* Nb₂Sn (I4/mmm), neutral Sn vacancy (VSn), 27-atom cell: DFT (r2SCAN) density of states within about 0.4 eV of the Fermi level 0.673 states/eV per atom
* PtSiGe (P4/mmm): hybrid DFT (HSE06) density of states within about 0.4 eV of the Fermi level 0.288 states/eV per atom
* La4Rh (I41/amd), Ca substituting for La, 1 in 24: DFT (r2SCAN) density of states within about 0.4 eV of the Fermi level 1.158 states/eV per atom
* Sc2SbTe (R-3m), Mo substituting for Sc, 1 in 14: HISS (remark: doubtful: this method may have relaxed the cell to another structure than the given one) density of states within about 0.4 eV of the Fermi level 0.319 states/eV per atom